DFT results

With LDA, we obtain for a (110) slab of orthorhombic Ga2NP in No. 26 (12.1 Å thick film) a CBM depth below vacuum of 4.42 eV.

Measurements on CaSiO3 (perovskite, Pm-3m) find a bulk modulus of 232 GPa (298 K, isothermal). Calculations on orthorhombic CaSiO3 (calcium metasilicate) in No. 63 with MACE-MPA-0 (machine-learned potential) yield a bulk elastic modulus of 187 GPa.

Calculations on cobalt on the nickel site in cubic NiTi3 in No. 223 (substituted fraction x = 1/8) with r2SCAN yield a substitutional energy of 0.47 eV.

With PBEsol, we obtain for the neutral bromine vacancy in tetragonal Br6Cs2FeNa in No. 139 (simulation box of 30 atoms) (remark: not the ground state) a max. displacement of host atoms of 0.528 Å.

With vdW-DF2, we obtain for hexagonal Ca5Ir3O12 in No. 189 a density of states N(E) averaged over approximately EF ± 0.4 eV of 0.556 states/eV per atom.

With BEEF-vdW, we obtain for BaZn2Sb2 in P4/nmm (remark: doubtful) a density of states N(E) averaged over approximately EF ± 0.2 eV of 0.354 states/eV per atom.

Calculations on a neutral Se vacancy (site 4 of 4) in NaTi5Se8 in C2/m (28-atom cell, from the pure elements) with r2SCAN+SOC (remark: doubtful: it includes the strain energy of another functional's geometry) yield a defect formation enthalpy ΔHf of 3.04 eV.

Calculations on tetragonal Cu3GaGe4La2 in No. 115 with PBEsol yield a density of states N(E) averaged over approximately EF ± 0.4 eV of 0.275 states/eV per atom.

With r2SCAN-L, we obtain for tetragonal Fe3TaV2 in No. 123 a density of states N(E) averaged over approximately EF ± 0.4 eV of 1.014 states/eV per atom.

Calculations on orthorhombic Au5Cu3In in No. 44 with PBEsol yield an average volume per atom of 15.7 Å³ per atom.

With HSE06, we obtain for orthorhombic B4Co4FeNi3 in No. 38 (remark: doubtful: the cells may be in different spin or electronic states, so their differences needn't come from the stated change) a density of states N(E) averaged over approximately EF ± 0.4 eV of 0.252 states/eV per atom and an electron spin polarization in an energy window around EF of -27.30 %.

With r2SCAN, we obtain for mercury on the indium site in orthorhombic As4Ga3In2Sb in No. 22 (substituted fraction x = 1/6) an a of 5.860 Å, a lattice parameter b of 5.865 Å, a lattice constant c of 30.30 Å, an average of the 4 shortest interatomic distances from the doping site of 2.684 Å and a change in average atomic volume of -0.419 %.

With r2SCAN, we obtain for the neutral selenium vacancy (next to 3 Ge and 3 Sn) in trigonal GeSeSn2Te2 in No. 156 (simulation box of 48 atoms) a theoretical max. energy gap near EF of 0.257 eV and a theoretical energy separation between the highest filled and lowest empty states of 0.060 eV.

With r2SCAN+rVV10, we obtain for nickel on the tantalum site in trigonal TaSi2 (tantalum disilicide) in No. 153 (substituted fraction x = 1/9) a density of states N(E) averaged over approximately EF ± 0.4 eV of 0.297 states/eV per atom.

Calculations on hafnium on the titanium site in rhombohedral IrTi3Zr2 in No. 166 (substituted fraction x = 1/12) with HSE06 yield a substitutional energy of 0.34 eV.

With BEEF-vdW, we obtain for a (100) film of RuIn3 (about 7 Å thick, with Cd for the outermost In) a theoretical energy gap of 0.00 eV.